{"compound": "trigonal ordered Ga0.5Al0.5F3", "space_group": "P312, No. 149", "system": "temperature: 300", "method": "HSE", "κ_L along the highest-κ_L direction (BTE, HSE06, 300 K) [W/m·K]": 18.44, "orientation-averaged phonon thermal conductivity at 300 K excluding phonon-isotope scattering (BTE with the HSE06 hybrid functional) [W/m·K]": 14.31, "Γ_4ph/Γ_total of heat-carrying modes (300 K, BTE, HSE06) [%]": 4.3, "phonon mean-free-path at a normalised accumulated thermal conductivity of 0.5 at 300 K (Peierls–Boltzmann equation, HSE06) [nm]": 48.7, "HSE06 lattice thermal conductivity in the a direction at 300 K from the phonon BTE [W/m·K]": 12.16, "lattice thermal conductivity along the b axis at 300 K from the Boltzmann transport equation with HSE06 [W/m·K]": 12.16}
{"compound": "orthorhombic NiYbSi2", "space_group": "Cmcm, No. 63", "system": "(100) surface, non-spin-polarized", "method": "r²SCAN", "work function Φ [eV]": 3.96}
{"compound": "tetragonal AlRh2Cs2As2Te2", "space_group": "P-4m2, No. 115", "method": "r²SCAN", "magnetic moment [μB per atom]": 0.00}
{"compound": "NaInSb4", "space_group": "C2", "method": "r2SCAN+rVV10", "theoretical band gap [eV]": 0.66}
{"compound": "cubic RhRuTi2", "space_group": "Fm-3m, No. 225", "system": "spin-orbit: if heavy", "method": "r²SCAN", "logarithmic average phonon frequency ω_log in r2SCAN, including any spin-orbit correction [meV]": 15.4, "clean-limit London penetration depth (r2SCAN, with any spin-orbit correction) [nm]": 57, "intrinsic coherence length ξ_0 (r²SCAN, SOC-corrected where applicable) [nm]": 52, "relative width of the superconducting gap distribution on the Fermi surface in r2SCAN, with any spin-orbit coupling correction [%]": 52, "product λ⟨ω²⟩ of EPC constant and mean square phonon frequency in r2SCAN, with any SOC correction [meV²]": 245}
{"compound": "orthorhombic AlFeMn2", "space_group": "Imm2, No. 44", "method": "r²SCAN", "V/N [A^3/atom]": 12.9}
{"compound": "VMnCo4Ge2", "space_group": "P4/mmm", "method": "r²SCAN", "bulk modulus B_0 [GPa]": 207}
{"compound": "tetragonal Ir2MgSc2Sb2", "space_group": "I-42d, No. 122", "system": "(110) surface", "method": "r²SCAN", "surface formation energy [J m-2]": 1.07}
{"compound": "orthorhombic AlMo2Nb", "space_group": "Ama2, No. 40", "method": "r²SCAN", "magnetic moment [μB per atom]": 0.00}
{"compound": "orthorhombic WV7O16", "space_group": "Fmmm, No. 69", "method": "r²SCAN", "magnetic moment [μB per atom]": 0.38}
{"compound": "orthorhombic CsNaY3O2F9", "space_group": "Ama2, No. 40", "method": "r2SCAN+rVV10", "V/N [A^3/atom]": 15.5}
{"compound": "rhombohedral Ir4In3Sb3Te6", "space_group": "R3, No. 146", "method": "r²SCAN", "ΔE_f [eV/atom]": -0.33}
{"compound": "orthorhombic IrRhCa", "space_group": "Cmcm, No. 63", "method": "r²SCAN", "modulus of rigidity [GPa]": 64, "Young's modulus [GPa]": 169}
{"compound": "rhombohedral SnZrO3", "space_group": "R-3, No. 148", "method": "MS2", "magnetic moment [μB per atom]": 0.00}
{"compound": "ZnBe4Te5", "space_group": "I-4", "method": "r²SCAN", "density [g/cm3]": 5.18, "formation energy ΔE_cp relative to the most competing phases [meV per atom]": 7, "crystal binding energy relative to isolated atoms [eV/atom]": 3.28}
{"compound": "pyrochlore Sn2Dy2O7", "method": "HSE", "remark": "4f levels left out", "theoretical band gap [eV]": 4.54}